DFT results

r2SCAN predicts that VSnO2 [R-3m] has a volume of 14 Å³/atom.
SevenNet-0 (machine-learned potential) gives KVHFCl2 [Pmmm] a volume of 21 Å³/atom.